Simulation summary

The (Y_Hf–H_i) defect complex in monoclinic HfO2 (net spin 1 μB at charge -1 and 0 μB at charge -2, in a metastable form at charge -1) was studied in HSE06 (remark: one charge is never the lowest (negative U); the pair isn't bound at some charges; the host also self-traps holes; from an extrapolated curve; such barriers missed their lab check, and real ones can be far lower), where its classical barrier for hole capture at charge state -2 (configuration-coordinate diagram) equals 0.40 eV.